First-principles data

Calculations on the (011) surface of Ba3Al2Ge2 [Immm] (ending in Ba over Ba and Ge) with r2SCAN yield a workfunction of 2.48 eV. With r2SCAN, we obtain for the (010) surface of Na2Cu2ZrS4 [C2/m] (ending in Na2Cu2ZrS4 over Na2Cu2ZrS4, from the bulk band edges) an ionization potential (IP) of 3.68 eV. With r²SCAN with HSE06 band edges, we obtain for the point defect Y_{i} in 2H-CuYO2 a zero-phonon line for hole capture in charge state +1 of 2.03 eV, a structural relaxation energy after a defect of charge +1 captures a hole of 0.38 eV, a mean energy of the phonons coupled to hole capture by a centre of charge +1 of 52 meV, a lower bound on the electron–phonon coupling strength (Huang–Rhys S) for hole capture at defect charge +1 of 7.3, a crossing-point barrier for nonradiative multiphonon hole capture by the center in charge state +1 of 1.76 eV and an emission peak energy for radiative hole capture in charge state +1 of 1.64 eV. Calculations on the point defect Vac_{Mg} in MgLa2GeO6 [R-3, No. 148] with r²SCAN with HSE06 band edges (remark: further charges may be stable) yield a zero-phonon line for electron capture in charge state +2 of 4.93 eV, a lattice relaxation energy for electron capture by the +2 charge state of 3.48 eV, a mean phonon energy ħω for electron capture at q = +2 of 54 meV, a lower bound to the Huang-Rhys S factor for electron capture at a centre in charge state +2 of 64.6, a classical barrier for electron capture by multiphonon emission at a center of charge +2 of 0.15 eV and a peak emission energy Eem for electron capture at charge +2 (if radiative) of 1.45 eV. Calculations on the FeMnF5 (10-2) surface [C2/c, No. 15] (F-terminated, with MnFeF3 beneath) with r²SCAN+U yield an energy of filled surface states above the top of the valence band of 0.11 eV and a scalar surface stress ½ Tr f (positive if tensile) of 0.7 N/m. With r²SCAN+rVV10, we obtain for the BiAsS3 (100) surface [Pnma, No. 62] (S-terminated, with As (out of AsS), S, S (out of AsS) and 2 Bi beneath) a surface energy σ of 0.37 J/m^2. Calculations on the AlGa2Ca8 (100) surface [C2/m, No. 12] (Ca-terminated, with Ca and Ga beneath) with r2SCAN yield a workfunction of 2.54 eV. With HSE06, we obtain for the Au3CsSe2 (0001) surface [P-3m1, No. 164] (terminated by half a layer of Cs, with Se beneath, from the bulk band edges) an electron affinity χ of 1.87 eV. With r2SCAN, we obtain for the GaIrY (001) surface [Pnma, No. 62] (Y-terminated, with Ir beneath) a vertical relaxation of surface yttrium (negative towards the centre of the slab) of -0.11 Å. Calculations on Sr vacancy in Sr2Si2Se5 [P21/c] (site 4e at 0.02 0.16 0.47, in the growth that favours it most) with r²SCAN+rVV10 with HSE06 band edges (remark: further charges may be stable) yield a formation energy at the VBM for charge state +2 of 1.15 eV, a formation energy at the VBM for charge state +1 of 1.60 eV, a formation energy at the VBM for charge state 0 of 2.22 eV and a formation energy at the VBM for charge state -2 of 3.62 eV. Calculations on the point defect S_{i} in Cu2AgAsS4 [I-42m, No. 121] with r²SCAN with HSE06 band edges yield a trap level Et − Ev (0/+) of 0.57 eV and a donor ionization energy (0/+) of 0.63 eV. With r²SCAN with HSE06 band edges, we obtain for the point defect Ga_{Ge} in AlCuGeS4 [I-4, No. 82] (remark: further charges may be stable) a zero-phonon line for electron capture in charge state 0 of 2.31 eV, a lattice relaxation energy for electron capture by the 0 charge state of 0.19 eV, a mean phonon energy ħω for electron capture at q = 0 of 37 meV, a lower bound to the Huang-Rhys S factor for electron capture at a centre in charge state 0 of 5.1, a classical barrier for electron capture by multiphonon emission at a center of charge 0 of 5.95 eV and a peak emission energy Eem for electron capture at charge 0 (if radiative) of 2.12 eV. With HSE06, we obtain for the point defect H_{i} in BeCu2SiSe4 [I-42m, No. 121] a trap level Et − Ev (-/+) of 0.54 eV and a trap depth Ec − Et (-/+) of 1.16 eV. With r²SCAN+rVV10, we obtain for the Ti3Te5 (310) surface [P-1, No. 2] (Ti3Te5-terminated, with Ti3Te5 beneath) a surface energy σ of 0.74 J/m^2. With CCSD(T) embedded in RPA+, we obtain for the neutral point defect Vac_{O} (on the site with bonds of Hf 2.12, Hf 2.14, Hf 2.23, Hf 2.24 Å) in polar orthorhombic HfO2 (charge state 0) (remark: this method missed its lab check) an E_form vs. ½ O2(g) of 6.88 eV. With HSE06, we obtain for the (0001) surface of ilmenite AgSbO3 [R-3] (ending in Ag over 3 O, from the bulk band edges) an electron affinity χ of 4.53 eV. With r2SCAN, we obtain for the ZrNF (11-1) surface [P2_1/c, No. 14] (F-terminated, with N beneath) a calculated surface band gap of 2.57 eV. Calculations on the point defect Ba_{i} in HfBaN2 [P4/nmm, No. 129] with r²SCAN with HSE06 band edges (remark: further charges may be stable) yield a trap level Et − Ev (+/2+) of 2.26 eV, a trap depth Ec − Et (+/2+) of 0.02 eV, a trap level Et − Ev (0/+) of 2.28 eV and a donor ionization energy (0/+) of 0.01 eV. Calculations on the point defect Dy_{Bi} in rhombohedral double perovskite BiBa2SbO6 (growth conditions most conducive to defect formation) with r²SCAN with HSE06 band edges yield a formation energy at the VBM for charge state 0 of 0.21 eV, a formation energy at the VBM for charge state -1 of 3.56 eV and a formation energy at the VBM for charge state -2 of 5.95 eV. Calculations on the (001) surface of BiCuSF2 [Cmcm] (ending in half a plane of Cu over F, from the bulk band edges) with r2SCAN yield an electron affinity χ of 4.61 eV. Calculations on the In2AgSbTe2 (001) surface [I-4m2, No. 119] (terminated by half a layer of Ag, with Te beneath) with r²SCAN+rVV10 yield a scalar surface stress ½ Tr f (positive if tensile) of 0.2 N/m. With r2SCAN, we obtain for a substitutionally disordered alloy of ScSe0.233As0.767 [Fm-3m, No. 225] an atomic volume of 20.5 Å3/atom. Calculations on the RhMgSr2O6 (001) surface [I4/m, No. 87] (MgRhO4-terminated, with Sr2O2 beneath, from the bulk band edges) with r2SCAN yield an ionization potential (IP) of 5.81 eV. With r²SCAN with HSE06 band edges, we obtain for Zr vacancy in Mg4ZrN4 [P-1] (in the growth that favours it most) (remark: further charges may be stable) a midgap formation energy of 4.68 eV.